Computed values

Crystal	Space group	Theory	Remark	Total magnetic moment per atom [μ_B/atom]
tetragonal STl	I4/mcm, no. 140	r2SCAN+rVV10	-	0.00
MgZn2S3	Cc	DFT (r2SCAN)	-	0.00
LiMg6Ga	Amm2	DFT (r2SCAN)	-	0.00
full-Heusler Fe2SnTi	-	DFT (r2SCAN)	-	0.00
Rh6SnW	P4/mmm, no. 123	DFT (r2SCAN)	-	0.00
B1 HoSe	-	DFT (r2SCAN)	4f moments left out	0.00
Bi4Ca3	Cmcm, no. 63	r2SCAN+rVV10	-	0.00
F4Sn	I4/mmm, no. 139	optB86b-vdW	-	0.00
monoclinic Gd2Mo3O12	-	DFT (r2SCAN)	the magnetic order is undecided	0.82
Sr2MnAs2	Ibam	r2SCAN+rVV10	-	0.00
alpha-SrSiO3	C2/c	DFT (r2SCAN)	-	0.00
NaTlS2	Pna21	r2SCAN+rVV10	-	0.00
Li3Ti2V3O10	P1	r2SCAN+U	-	0.00
K4U5O15(TeO3)2	P-1	DFT (r2SCAN)	-	0.00
Ga3GeSr4	Amm2, no. 38	DFT (r2SCAN)	-	0.00
AgZnGa	P3m1	DFT (r2SCAN)	-	0.00
Ni2SiTi	P63/mmc, no. 194	DFT (r2SCAN)	-	0.00
AgKTe3Zr	Cmcm, no. 63	DFT (r2SCAN)	-	0.00
CoFe4Th	P-6m2, no. 187	DFT (r2SCAN)	-	1.81
C12H5N18	P-1, no. 2	r2SCAN+rVV10	the magnetic order is undecided	0.03
Ag3Mg9Y	C2/m, no. 12	DFT (r2SCAN)	-	0.00
NiSn(BO3)2	R-3	r2SCAN+U	the magnetic order is undecided	0.20
GaNaSe4Zn2	I-42m, no. 121	DFT (r2SCAN)	-	0.00
LuN2Nb	Pnma, no. 62	DFT (r2SCAN)	-	0.00